Calculations on the ligand transfer F* + HBr → Br* + HF, which hands Br to a top Zn atom (originally bonded to 4 F and 1 O) on fluorinated ZnO(101̄0) in the wurtzite structure, 11.9×10¹⁴ F/cm² (1.34 nm² cell) with r2SCAN+rVV10 (remark: the surface is metastable, as it has a lower form) yield a zero-point energy contribution to the adsorption energy prior to reaction of 0.05 eV and a ΔE_ZPE for the reaction, from isolated reactants to isolated products of 0.05 eV.

With r2SCAN+rVV10, we obtain for the reaction O-TaCl4* + ZnEt2 → O-TaEtCl3* + ZnEtCl (ligand swap with a co-reactant; following O-H* + TaCl5 → O-TaCl4* + HCl; the grafted Ta is bonded to one O and one OH of the surface) on α-cristobalite SiO2(101) with 4.9 single silanols per nm² (1.63 nm² cell) a ZPE contribution to the adsorption energy of the precursor state before reaction of 0.01 eV and a change in zero-point energy from the separated reactants to the separated products of -0.03 eV.

With r2SCAN+rVV10, we obtain for the reaction B2H6(g) → BH3* + BH3(g) (dissociative adsorption) at two bonded surface atoms (bare Si and bare Si) on otherwise H-passivated Si(110) surface (1.25 nm² cell) a ZPE contribution to the adsorption energy of the precursor state before reaction of 0.03 eV and a change in zero-point energy from the separated reactants to the separated products of -0.18 eV.

With r2SCAN+rVV10, we obtain for the reaction O-H* + SiMe3(OMe) → O-SiMe3* + MeOH (first ligand exchange) on hydroxylated m-HfO₂(1̄11), OH_t = 2.3 nm⁻² and OH_br = 2.3 nm⁻² (t = terminal, br = bridging) (1.31 nm² cell) a ZPE contribution to the adsorption energy of the precursor state before reaction of 0.00 eV and a change in zero-point energy from the separated reactants to the separated products of 0.01 eV.